Calculated properties

rocksalt lead sulphide, neutral oxygen interstitial (O_i), 32-site supercell
functional: PBEsol
calculated gap between the highest occupied and lowest unoccupied levels: 0.068 eV

SiGe (space group P2/m, monoclinic), bismuth substituting for germanium (Bi_Ge) (next to 1 Ge and 3 Si), 1 in every 12 substituted
functional: RPBE
remark: doubtful: it includes the strain energy of another functional's geometry
substitutional energy: 1.51 eV

MgCd3S4 (space group Pm-3m)
functional: PET-OMat-S (machine-learned potential)
cell volume per atom: 20.2 Å^3/atom

MgCd4Te5 (space group Imm2, orthorhombic)
functional: PBE
enthalpy of formation: -0.54 eV atom⁻¹

PbSnBi2 (11-20) surface (space group P3m1, trigonal), film 7.6 angstroms in thickness
functional: PBE
E_vac − EF: 3.93 eV

CdZn4S5 (space group I-4m2, tetragonal)
functional: PBE
cell volume per atom: 21.2 Å^3/atom

orthorhombic platinum monosilicide (001) surface (space group Pnma, orthorhombic), film 11.9 angstroms in thickness
functional: PBEsol
γ_surf: 1.72 J/m²

rocksalt caesium iodide, chlorine substituting for iodine (Cl_I), 1 in every 16 substituted
functional: PBEsol
lattice parameter along the a axis: 7.603 Å
avg. dopant–NN distance (6 neighbors): 3.621 Å
atomic volume change ΔΩ/Ω0: -1.668 %

SnSSe (space group C2/m, monoclinic), 2D sheet, 2 ML
functional: HSE06
calculated direct gap Eg,dir: 1.556 eV

magnesia, (001) thin film, roughly 8 angstroms thick
functional: r2SCAN
E_vac − E_VBM: 5.45 eV

MgZnO2 (space group R-3m, rhombohedral), neutral zinc monovacancy (V_Zn), 28-atom supercell under -1.5% (0001) biaxial strain ({111} of the parent cubic lattice), pure-element chemical potentials
functional: PET-OMat-S (machine-learned potential)
ΔEf: 4.51 eV

β-Si3N4 (space group P63/m), O substituting for N (site 2 of 2), 1 in 16
functional: PBE
remark: doubtful
substitutional energy: 0.97 eV

HgZnSeTe (space group R3m), neutral Te-on-Zn antisite, 28-atom cell
functional: PBE0
calculated maximum gap around the Fermi energy: 1.738 eV
calculated gap between the highest occupied and lowest unoccupied levels: 1.738 eV

Bi3SbTe6 (space group Cm, monoclinic), 2D sheet, 2 ML
functional: LDA
E_vac − E_VBM: 5.12 eV

Ni3Al (space group Fm-3m)
functional: r2SCAN
cell volume per atom: 11.0 Å^3/atom

ScIn2GaN4 (space group Cmmm)
functional: r2SCAN
remark: doubtful: it includes the strain energy of another functional's geometry
enthalpy of formation: -0.49 eV atom⁻¹

W3MoO12 (space group P4, tetragonal), neutral tungsten monovacancy (V_W) (site 2 of 3), 32-site supercell
functional: r2SCAN
max. atomic spin moment ms: 1.373 μB

V6Bi3Sb (space group R3m, rhombohedral)
functional: PBEsol
enthalpy of formation: 0.04 eV atom⁻¹

BaSrFe4P3Br3 (space group Amm2, orthorhombic)
functional: PET-OMat-S (machine-learned potential)
cell volume per atom: 22.8 Å^3/atom

Sn2Si4C5Ge (space group Pm, monoclinic)
functional: PBE
near-Fermi-level density of states (DOS, window half-width ≈ 0.4 eV): 0.091 states/eV per atom

GeSb2SeTe3 (space group R3m, rhombohedral), 2D sheet, 1-layer
functional: rev-vdW-DF2
remark: doubtful
E_vac − E_VBM: 5.98 eV

Li2Sb2SeS3 (space group Pm)
functional: HSE06
calculated VBM–CBM gap: 0.30 eV

α-tellurium(IV) oxide (001) surface, film 11.2 angstroms in thickness
functional: MACE-MPA-0 (machine-learned potential)
γ_surf: 0.25 J/m²

WRuO4 (space group P-421m)
functional: r2SCAN
remark: doubtful: it includes the strain energy of another functional's geometry
enthalpy of formation: -1.77 eV atom⁻¹